We ran LDA on the (10-10) surface of Cu5In (P-62m) (7.9 Å film) and found that its near-Fermi-level density of states (DOS, window half-width ≈ 0.2 eV) is 0.360 states/eV per atom.

We ran PBEsol on a (0001) slab of intermetallic TaRh3 (P63/mmc) (thickness t = 11.0 Å) and found that its surface energy γ is 2.70 J/m2.

When a neutral tellurium vacancy defect (site 2 of 4) in Cd6MgSe3Te4 (R3m) (42-atom supercell) is calculated with HSE06, the calculated maximum gap around the Fermi energy is 1.354 eV and the calculated HOMO-LUMO gap is 1.354 eV.

When aluminum-site erbium (site 2 of 5) in Al5Ga3N7P (P3m1) (sublattice concentration 1/15) is calculated with HISS (remark: doubtful), the total magnetization of the cell is 3.222 μ_B and the highest spin magnetic moment among all atomic sites is 2.960 μ_B.